Calculated properties

HfCl₄/AlN(0001) with OH and H₂O on the top-layer Al atoms in a 3:1 ratio, molecular adsorption, coverage 1.00 nm⁻² by r2SCAN+rVV10 (remark: the slab has an unscreened polarization field; the surface is metastable, as it has a lower form; at best metastable, as a reacted form is lower in r2SCAN+rVV10; a bond of the surface opens) → deformation energy of the surface 2.22 eV, deformation energy of the adsorbate 3.75 eV, adsorbate-surface interaction energy E_int at the adsorbed geometry -8.24 eV, nonlocal dispersion contribution to the adsorption energy -0.55 eV, change in zero-point energy upon adsorption 0.03 eV, maximum harmonic frequency of the adsorbate 319 cm-1
amorphous SiO₂ film surface with an areal OH density of 4.1/nm², (cyclopentadienyl)tris(dimethylamido)hafnium adsorbed on a full inhibitor layer of butyl(dimethylamino)dimethylsilane (bound by SiMe2(nBu)(NMe2) + H* → SiC6H15* + C2H7N; 2.1 per nm²), less one molecule per cell,, slab cell with a surface area of 1.45 nm² by r2SCAN+rVV10 (remark: not checked against measurements; one patch of a glass that a learned potential made; the slab has a lower form) → molecular adsorption energy (negative if bound) -1.05 eV
wurtzite Al0.67Sc0.33N with Ti on 6.25% of the cation sites and compensating vacancies on 2.08% of the cation sites, stress-free, one quasi-random Al28Sc16Ti3N48 cell by HSE06 (remark: not checked against measurements) → lattice parameter a 3.317 angstrom, cell parameter c 4.830 angstrom
wurtzite GaN, Sr-on-Ga substitution, total spin moment of 1 μB in the 0 charge state and 0 μB in the -1 charge state by HISS (remark: such values missed their lab check) → E_rel (q = 0, from the q = -1 geometry) 0.72 eV, Huang-Rhys parameter for charge state 0, from the relaxed geometry of charge state -1 21, effective vibrational energy ħΩ of the charge 0 state along the 0/-1 configuration coordinate 29 meV, E_rel (q = -1, from the q = 0 geometry) 0.76 eV, Huang-Rhys parameter for charge state -1, from the relaxed geometry of charge state 0 21, effective vibrational energy ħΩ of the charge -1 state along the 0/-1 configuration coordinate 31 meV
F_O in amorphous In-Ga oxide (In:Ga = 3:1), site: O, original bonds: O–Ga 1.81 Å, O–Ga 1.99 Å, O–In 2.10 Å by HISS (remark: a learned potential made the glass; not checked against measurements; one site in one model; includes a lasting rearrangement of the glass) → Ec − ε(+/-) -0.60 eV
cyclo[CH(SiCl₂)CHCHCHCH]* → cyclo[CH(SiCl)CHCHCHCH]* + Cl* on C54-type TiSi₂(111) with Si termination by harmonic transition-state theory on optB88-vdW//rev-vdW-DF2 (remark: the same calculation in rev-vdW-DF2 missed its lab check on barriers) → log10(kf/s⁻¹) at 200 °C 10.9, log10(kf/s⁻¹) at 300 °C 11.3, log10(kf/s⁻¹) at 400 °C 11.5, log10 kb (s⁻¹ per site, unit coverages) at 300 °C 12.2
one gallium atom incorporated on the rhodium sublattice of RhAl at 4.3 Å below the Al/Rh-terminated (110) face by rev-vdW-DF2 → vertical offset of Ga above the highest atoms of the clean substrate -4.22 angstrom, distance of Ga from the ideal lattice position 0.11 angstrom, d_min(Ga–Al) 2.66 angstrom, d_min(Ga–Rh) 2.83 angstrom, Ga Bader charge -0.49 e, Δr_max (host atoms) 0.14 angstrom
wurtzite AlN co-doped with Ca (8.33% of cation sites) and Zr (8.33% of cation sites), cell and ions relaxed to zero stress, single Al₄₀Ca₄Zr₄N₄₈ SQS cell by r²SCAN (remark: the same calculation in r2SCAN+rVV10 missed its lab check) → k_t² 8.9 %
wurtzite AlN(0001) film sandwiched between two W(110) electrodes under short-circuit boundary conditions, 12 cation layers thick, bcc W strained to match the film, abrupt interfaces, single domain by TASK on r2SCAN+rVV10 geometries (remark: not checked against measurements) → electric field across the film thickness (negative when opposing the polarisation) 3.3 MV/cm
monoclinic HfO₂ (P2₁/c), Ti–vacancy complex (Ti_Hf–V_O), charge -2, spin 1, on the O site with 4 Hf at a mean 2.20 Å, about C1 symmetry, nucleus: Ti with 6 O at 2.13 to 2.29 Å, part of the defect and with the most spin by PBEsol on HSE06 geometries → spin density integrated over the atom's Voronoi cell 1.355 electrons
amorphous GeS2, reaction Ge-S + HF → Ge-F + H-S of one molecule with one Ge-S bond, at one 2.35 Å bond picked for a low transition state, with the attacked Ge bonded to 2 S, and the leaving S to 2 Ge at an angle of 83° to the bond by rev-vdW-DF2 on r2SCAN+rVV10 geometries (remark: barely checked against measurements; a learned potential made the glass; probably about 0.2 eV too low, to judge by coupled cluster on molecules; the attacked bond doesn't fully break) → energy of the transition state with respect to the separated reactants (free molecule and glass) 0.10 eV, reaction barrier measured from the molecule's most stable state beside the bond 0.31 eV
molybdenum growth via MoBr₄(gas) + 4/3 (CH₃)₂NNH₂(gas) → Mo(solid) + 4/3 CH₃NCH₂(gas) + 2/3 N₂(gas) + 4 HBr(gas) by ωB97M(2) with measured sublimation enthalpies (remark: the same calculation in ωB97M-V missed its lab check) → ΔrH(298 K) 0.24 eV